{"formula": "Ta₄GaC₃", "sg": "P6₃/mmc", "xc": "r2SCAN", "bulk modulus [GPa]": 254}
{"formula": "Pt₅Ga₃", "sg": "Pbam", "xc": "r2SCAN", "density [g/cm³]": 16.52, "energy above competing phases [meV/atom]": 21, "cohesive energy [eV/atom]": 5.21, "states at Fermi level [per eV per atom]": 0.29}
{"formula": "ZnSiN₂ (100) surface", "sg": "P4₁2₁2", "xc": "r2SCAN", "ionization potential [eV]": 5.54}
{"formula": "Mg₁₁Zn₄ScS₁₆ (001) surface", "sg": "I4/mmm", "xc": "PBEsol", "surface energy [J/m²]": 0.49}
{"formula": "ScAl₇O₁₂", "sg": "R3", "xc": "r2SCAN", "shear modulus [GPa]": 142, "Young's modulus [GPa]": 357}
{"formula": "Pb₂Mn₃O₈", "sg": "C2/m", "xc": "r²SCAN+U+rVV10", "density [g/cm³]": 6.96, "energy above competing phases [meV/atom]": -3}
{"formula": "Nd₂Ir₂O₇", "sg": "Cmc2₁", "xc": "r2SCAN", "density [g/cm³]": 9.26, "energy above competing phases [meV/atom]": 147, "states at Fermi level [per eV per atom]": 0.31}
{"formula": "Hf₆MnRu₅", "sg": "Immm", "xc": "r2SCAN", "net magnetic moment [μB per atom]": 0.00}
{"formula": "BaMgTe₂", "sg": "Pnma", "xc": "r²SCAN+rVV10", "net magnetic moment [μB per atom]": 0.00}
{"formula": "Sc₄Cr₅WO₂₄", "sg": "Cmm2", "xc": "r2SCAN", "shear modulus [GPa]": 19, "Young's modulus [GPa]": 43}
{"formula": "Mg₂Ge₃O₈", "sg": "P4₃32", "xc": "r2SCAN", "bulk modulus [GPa]": 149}
{"formula": "TaNiSb2", "sg": "Pnma", "xc": "r2SCAN", "shear modulus [GPa]": 61, "Young's modulus [GPa]": 158}